compound & symmetry & method & spin splitting ΔEVB [meV] & magnitude of the conduction-band spin splitting [meV] \\
\hline
B1 Na1 O4 Si1 & P63, No. 173 & r2SCAN+SOC & 0.00 & 0.00 \\